First-principles data

| formula | method | remark | result |
|---|---|---|---|
| Pt2Ge3 (100)/Zr (10-10) interface | r²SCAN+rVV10 | the work of separation and contact potential missed their lab checks | ideal work of separation 3.92 J/m^2; interfacial contact potential 0.72 eV |
| Zn2SnO4 (001) [spinel (100)]/tetragonal GeO2 (110) interface | r²SCAN+rVV10 | - | ideal work of separation 1.24 J/m^2; dipole potential step across the interface -1.93 eV |
| 4H SiC(11-20) on Ia-3 In2O3(100) | r²SCAN+rVV10 | - | ideal work of separation 1.97 J/m^2; dipole potential step across the interface 0.30 eV |
| HfH2 (112)/In2O3 (100) interface | r²SCAN+rVV10 | this method failed a lab check: work of separation | ideal work of separation 2.86 J/m^2 |
| WS2 (0001)/SiC2N4 (111) interface | r²SCAN+rVV10 | - | ideal work of separation 0.16 J/m^2; smallest cross-interface atomic separation 3.21 Å |
| Fm-3m TaC(100) on R3m Ga3PO7(11-20) | r²SCAN+rVV10 | this method failed a lab check: work of separation | ideal work of separation 1.75 J/m^2 |
| Pm-3m Ti3AlC(100) on I41md TaAs(001) | r²SCAN+rVV10 | - | ideal work of separation 2.67 J/m^2; interfacial contact potential 0.07 eV |
| In2O3 (100)/SrO2 (001) interface | r²SCAN+rVV10 | - | ideal work of separation 0.63 J/m^2; dipole potential step across the interface 1.87 eV |
| Y6WO12 (10-11)/SiO2 (101) [I-42d] interface | r²SCAN+rVV10 | - | ideal work of separation 1.76 J/m^2; dipole potential step across the interface -2.32 eV |
| AuSn (10-11)/InSb (100) interface | r²SCAN+rVV10 | this method failed a lab check: work of separation | ideal work of separation 1.04 J/m^2 |
| I41md NbAs(001) on I-42m Zr3GeO8(001) | r²SCAN+rVV10 | this method failed a lab check: work of separation | ideal work of separation 1.49 J/m^2 |
| P3221 SiO2(10-10) on Fdd2 PdF4(100) | r²SCAN+rVV10 | - | ideal work of separation 1.69 J/m^2 |
| TiO2 (112) [I41/amd]/Cu3VS4 (100) interface | r²SCAN+rVV10 | - | ideal work of separation 0.40 J/m^2; dipole potential step across the interface -0.27 eV |
| I41md NbP(001) on Pm-3m MgAg(100) | r²SCAN+rVV10 | the work of separation and contact potential missed their lab checks | ideal work of separation 2.25 J/m^2; interfacial contact potential 0.32 eV |
| P-3m1 Ta2C(10-10) on Cmcm TaB(010) | r²SCAN+rVV10 | - | ideal work of separation 5.68 J/m^2; smallest cross-interface atomic separation 2.11 Å; interfacial contact potential -0.62 eV |
| Nb (110)/Y3Al5O12 (110) interface | r²SCAN+rVV10 | this method failed a lab check: work of separation | ideal work of separation 1.98 J/m^2 |
| Zn2SnO4 (001) [spinel (100)]/MoO3 (100) interface | r²SCAN+rVV10 | - | ideal work of separation 0.32 J/m^2 |
| Ir (111)/SiO2 (100) [I-42d] interface | r²SCAN+rVV10 | this method failed a lab check: work of separation | ideal work of separation 0.91 J/m^2 |
| cubic TaN (100)/BAs (100) interface | r²SCAN+rVV10 | this method failed a lab check: work of separation | ideal work of separation 2.14 J/m^2 |
| P4/nmm HfSiS(001) on P-43m Cu3VS4(100) | r²SCAN+rVV10 | this method failed a lab check: work of separation | ideal work of separation 0.38 J/m^2 |
| Fm-3m HfB12(111) on P63/mmc BaAgP(0001) | r²SCAN+rVV10 | this method failed a lab check: work of separation | ideal work of separation 1.14 J/m^2 |
| trigonal GeO2 (10-11)/HfGeO4 (001) interface | r²SCAN+rVV10 | - | ideal work of separation 1.34 J/m^2; dipole potential step across the interface 0.59 eV |
| Pm-3m SrTiO3(100) on P-43m Cu3NbS4(100) | r²SCAN+rVV10 | - | ideal work of separation 0.74 J/m^2; dipole potential step across the interface -2.21 eV |
| cubic C (110)/Cu2SiS3 (010) interface | r²SCAN+rVV10 | - | ideal work of separation 1.55 J/m^2; dipole potential step across the interface 0.22 eV |
| RbErO2 (0001)/6H SiC (0001)B interface | r²SCAN+rVV10 | - | ideal work of separation 0.58 J/m^2; smallest cross-interface atomic separation 3.11 Å; dipole potential step across the interface -3.04 eV |
| InGaSb2 (001) [zincblende (100)]/CuInTe2 (001) interface, coincidence cell 3 | r²SCAN+rVV10 | - | work of separation W_sep 1.37 J/m^2; potential energy step across the interfacial dipole layer 0.13 eV |
| W2C (010)/YAlO3 (110) interface | r²SCAN+rVV10 | this method failed a lab check: work of separation | ideal work of separation 2.30 J/m^2 |
| CoGe (100)/hexagonal La (0001) interface | r²SCAN+rVV10 | - | ideal work of separation 3.06 J/m^2; smallest cross-interface atomic separation 2.66 Å; interfacial contact potential 1.41 eV |
| CrN (100)/Cs2O (10-14) interface | r²SCAN+rVV10 | - | ideal work of separation 0.96 J/m^2 |
| Mo2C (010)/MgGeAs2 (101) interface | r²SCAN+rVV10 | this method failed a lab check: work of separation | ideal work of separation 2.28 J/m^2 |
| Co2Al9 (101)/As (0001) interface | r²SCAN+rVV10 | the work of separation and contact potential missed their lab checks | ideal work of separation 1.08 J/m^2; interfacial contact potential -0.08 eV |
| WC (10-10)/NiS (11-20) interface | r²SCAN+rVV10 | - | ideal work of separation 2.44 J/m^2; smallest cross-interface atomic separation 1.77 Å; interfacial contact potential 0.07 eV |